Calculated properties

formula, functional, remark, formation energy referenced to solid Ru and gas-phase CH4 and H2 [eV]
Ru(cyclo[C(CHCH3)CHCHCHCH]) adsorbed on Ru/Si-terminated CsCl-type RuSi(110), optB88-vdW//rev-vdW-DF2, the same calculation in rev-vdW-DF2 missed its lab check, 6.99